r²SCAN gives an O atom (bonded to 3 Ga at 1.89 to 2.04 Å) in amorphous In-Ga oxide (In:Ga = 3:1) (defect-free, quenched sample 1) (remark: such values missed their lab check; a learned potential made the glass) a quadrupole coupling C_Q of ¹⁷O of 3.25 MHz and a field-gradient asymmetry η of 0.13.

HSE06 on r²SCAN geometries gives an O atom (bonded to 1 In and 2 Zn at 1.82 to 2.06 Å) in InGaZnO₄ (amorphous, low density, 4.75 g/cm³) (melt-quench model no. 5, without defects) (remark: such values missed their lab check; a learned potential made the glass) a quadrupole coupling C_Q of ¹⁷O of 3.84 MHz.

HSE06 on r²SCAN geometries predicts that an O atom (bonded to 2 Ga and 1 Zn; 2.84 Å from the defect) at an O vacancy (charge +2; the missing O was bonded to 3 Ga and 1 Zn; nearest metals Ga at 1.9 Å, Zn at 2.4 Å, Ga at 2.4 Å, Ga at 2.5 Å and Ga at 3.2 Å) in amorphous gallium-zinc oxide (5:1 Ga:Zn) (remark: such values missed their lab check; a learned potential made the glass) has a quadrupole coupling C_Q of ¹⁷O of 5.91 MHz.

r²SCAN predicts that an O atom (bonded to 2 In and 1 Ga at 2.04 to 2.16 Å) in amorphous indium-gallium oxide (2:1 In:Ga) (melt-quench model no. 1, without defects) (remark: such values missed their lab check; a learned potential made the glass) has a quadrupole coupling C_Q of ¹⁷O of 3.86 MHz and a field-gradient asymmetry η of 0.86.